an O vacancy in a stack of amorphous ZrO2 between TiN(001) electrodes with 5.2 more O per nm², 1.9 Å from the electrode's outer plane at interface 1, at a site bonded to 1 Ti + 2 Zr, 8.6×10¹³ per cm² by PBEsol (remark: one site in one model; only metastable here; includes a wider rearrangement of the stack; only its sign was checked against measurements) → shift of the electron barrier (positive if the effective work function rises) -0.18 eV